Within r2SCAN on a learned potential's paths, V(Al) migration in ordered Ga0.75Al0.25P (P-43m) (ion charge: 3, path: the easiest) is found to have a migration barrier via the ion's own sites only of 3.65 eV.